{"compound": "c-BN", "system": "Mg-Mg pair (Mg_B–Mg_B), charge-state-specific ground-state geometry", "method": "r2SCAN", "remark": "not checked against measurements", "P_min (q = -1, E_F at VBM), lowest principal value of the elastic dipole tensor P_ij (P > 0 for expansion) [eV]": 36.3, "median eigenvalue of P_ij for q = -1 and E_F = E_v (positive = lattice expansion) [eV]": 55.9, "maximum eigenvalue of the elastic dipole tensor P_ij for q = -1 and E_F = E_VBM (positive = expansive) [eV]": 56.7}
{"compound": "diamond (C)", "system": "Mg-H pair (Mg_C–H_i), charge-state-specific ground-state geometry", "method": "r2SCAN", "P_min (q = -1, E_F at VBM), lowest principal value of the elastic dipole tensor P_ij (P > 0 for expansion) [eV]": 25.0, "median eigenvalue of P_ij for q = -1 and E_F = E_v (positive = lattice expansion) [eV]": 42.3, "maximum eigenvalue of the elastic dipole tensor P_ij for q = -1 and E_F = E_VBM (positive = expansive) [eV]": 44.8}
{"compound": "rock-salt ZrN", "system": "Sn-vacancy pair (Sn_Zr–V_Zr), ground-state configuration along the migration path", "method": "r2SCAN", "remark": "a rival form or path lies close; not checked against measurements", "lowest eigenvalue of the elastic dipole tensor (positive for lattice expansion) [eV]": -2.2, "middle principal value of the elastic dipole tensor P_ij (positive = expands the crystal) [eV]": -2.1, "highest principal component of the elastic dipole tensor, P_max (positive for expansion of the host) [eV]": -2.1}
{"compound": "zinc-blende GaP", "system": "Mo-for-Ga substitution (Mo_Ga), charge-state-specific ground-state geometry", "method": "HSE06", "remark": "not checked against measurements", "lowest eigenvalue of the elastic dipole tensor in charge state 0 (positive for lattice expansion) [eV]": 0.6, "median of the three elastic dipole tensor eigenvalues for the defect with charge 0 (positive when the crystal tends to expand) [eV]": 0.6, "P_1 in the 0 charge state (elastic dipole principal values ordered P_1 ≥ P_2 ≥ P_3, positive for dilatation of the crystal) [eV]": 2.0}
{"compound": "hexagonal GaN", "system": "Be-P pair (Be_Ga–P_N), charge-state-specific ground-state geometry", "method": "DD-r2SCAN", "remark": "not checked against measurements", "lowest eigenvalue of the elastic dipole tensor in charge state 0 (positive for lattice expansion) [eV]": 6.4, "median of the three elastic dipole tensor eigenvalues for the defect with charge 0 (positive when the crystal tends to expand) [eV]": 8.3, "P_1 in the 0 charge state (elastic dipole principal values ordered P_1 ≥ P_2 ≥ P_3, positive for dilatation of the crystal) [eV]": 9.6}
{"compound": "zinc-blende ZnS", "space_group": "F-43m, cubic", "system": "Cr-for-Zn substitution (Cr_Zn), charge-state-specific ground-state geometry", "method": "DD-r2SCAN", "remark": "not checked against measurements", "lowest eigenvalue of the elastic dipole tensor in charge state 0 (positive for lattice expansion) [eV]": 0.2, "median of the three elastic dipole tensor eigenvalues for the defect with charge 0 (positive when the crystal tends to expand) [eV]": 3.3, "P_1 in the 0 charge state (elastic dipole principal values ordered P_1 ≥ P_2 ≥ P_3, positive for dilatation of the crystal) [eV]": 3.3}
{"compound": "Ge-I", "system": "Sb–vacancy pair (Sb_Ge–V_Ge), charge-state-specific ground-state geometry", "method": "r2SCAN", "P_min (q = -2, E_F at VBM), lowest principal value of the elastic dipole tensor P_ij (P > 0 for expansion) [eV]": -8.8, "median eigenvalue of P_ij for q = -2 and E_F = E_v (positive = lattice expansion) [eV]": -2.2, "maximum eigenvalue of the elastic dipole tensor P_ij for q = -2 and E_F = E_VBM (positive = expansive) [eV]": -0.7}
{"compound": "alpha-quartz SiO2", "system": "S-S pair (S_O–S_O), charge-state-specific ground-state geometry", "method": "DD-r2SCAN", "remark": "the supercell may bias an open shell's anisotropy; not checked against measurements", "P_min (q = +1, E_F at VBM), lowest principal value of the elastic dipole tensor P_ij (P > 0 for expansion) [eV]": 0.1, "median eigenvalue of P_ij for q = +1 and E_F = E_v (positive = lattice expansion) [eV]": 3.7, "maximum eigenvalue of the elastic dipole tensor P_ij for q = +1 and E_F = E_VBM (positive = expansive) [eV]": 15.7}
{"compound": "c-Si", "system": "B-Se pair (B_Si–Se_Si), charge-state-specific ground-state geometry", "method": "HSE06", "P_min (q = +1, E_F at VBM), lowest principal value of the elastic dipole tensor P_ij (P > 0 for expansion) [eV]": -7.9, "median eigenvalue of P_ij for q = +1 and E_F = E_v (positive = lattice expansion) [eV]": -7.9, "maximum eigenvalue of the elastic dipole tensor P_ij for q = +1 and E_F = E_VBM (positive = expansive) [eV]": -4.9}
{"compound": "rhombohedral LaAlO3", "space_group": "R-3c, rhombohedral", "system": "Sr-for-La substitution (Sr_La), charge-state-specific ground-state geometry", "method": "r2SCAN", "remark": "rough, as the host's stress is far from linear; not checked against measurements", "P_min (q = -1, E_F at VBM), lowest principal value of the elastic dipole tensor P_ij (P > 0 for expansion) [eV]": -0.4, "median eigenvalue of P_ij for q = -1 and E_F = E_v (positive = lattice expansion) [eV]": -0.4, "maximum eigenvalue of the elastic dipole tensor P_ij for q = -1 and E_F = E_VBM (positive = expansive) [eV]": 1.1}
{"compound": "alpha-BeO", "system": "Li-vacancy pair (Li_Be–V_O), charge-state-specific ground-state geometry", "method": "HSE06", "remark": "not checked against measurements", "P_min (q = +1, E_F at VBM), lowest principal value of the elastic dipole tensor P_ij (P > 0 for expansion) [eV]": 6.8, "median eigenvalue of P_ij for q = +1 and E_F = E_v (positive = lattice expansion) [eV]": 10.8, "maximum eigenvalue of the elastic dipole tensor P_ij for q = +1 and E_F = E_VBM (positive = expansive) [eV]": 13.0}
{"compound": "β-Ga2O3", "space_group": "C2/m, monoclinic", "system": "Ge-Zn pair (Ge_Ga–Zn_Ga), charge-state-specific ground-state geometry", "method": "DD-r2SCAN", "remark": "the supercell may bias an open shell's anisotropy; not checked against measurements", "P_min (q = +1, E_F at VBM), lowest principal value of the elastic dipole tensor P_ij (P > 0 for expansion) [eV]": 2.0, "median eigenvalue of P_ij for q = +1 and E_F = E_v (positive = lattice expansion) [eV]": 3.1, "maximum eigenvalue of the elastic dipole tensor P_ij for q = +1 and E_F = E_VBM (positive = expansive) [eV]": 5.4}
{"compound": "tetragonal rutile SnO2", "system": "Sb-for-Sn substitution (Sb_Sn), charge-state-specific ground-state geometry", "method": "DD-r2SCAN", "remark": "not checked against measurements", "P_min (q = +1, E_F at VBM), lowest principal value of the elastic dipole tensor P_ij (P > 0 for expansion) [eV]": -6.6, "median eigenvalue of P_ij for q = +1 and E_F = E_v (positive = lattice expansion) [eV]": -4.3, "maximum eigenvalue of the elastic dipole tensor P_ij for q = +1 and E_F = E_VBM (positive = expansive) [eV]": -1.6}
{"compound": "sapphire (Al2O3)", "system": "Hf-H pair (Hf_Al–H_i), charge-state-specific ground-state geometry", "method": "DD-r2SCAN", "remark": "not checked against measurements", "lowest eigenvalue of the elastic dipole tensor in charge state 0 (positive for lattice expansion) [eV]": 13.7, "median of the three elastic dipole tensor eigenvalues for the defect with charge 0 (positive when the crystal tends to expand) [eV]": 26.3, "P_1 in the 0 charge state (elastic dipole principal values ordered P_1 ≥ P_2 ≥ P_3, positive for dilatation of the crystal) [eV]": 26.3}
{"compound": "baddeleyite-type HfO2", "system": "C-W pair (C_O–W_Hf), charge-state-specific ground-state geometry", "method": "DD-r2SCAN", "remark": "not checked against measurements", "lowest eigenvalue of the elastic dipole tensor in charge state 0 (positive for lattice expansion) [eV]": -3.1, "median of the three elastic dipole tensor eigenvalues for the defect with charge 0 (positive when the crystal tends to expand) [eV]": -2.0, "P_1 in the 0 charge state (elastic dipole principal values ordered P_1 ≥ P_2 ≥ P_3, positive for dilatation of the crystal) [eV]": 2.6}
{"compound": "cubic Y2O3", "space_group": "Ia-3", "system": "interstitial vanadium (V, which isn't a vacancy), in the lowest form on its migration path", "method": "HSE06", "remark": "the supercell may bias an open shell's anisotropy; not checked against measurements", "P_min (q = +2, E_F at VBM), lowest principal value of the elastic dipole tensor P_ij (P > 0 for expansion) [eV]": 5.1, "median eigenvalue of P_ij for q = +2 and E_F = E_v (positive = lattice expansion) [eV]": 5.1, "maximum eigenvalue of the elastic dipole tensor P_ij for q = +2 and E_F = E_VBM (positive = expansive) [eV]": 11.4}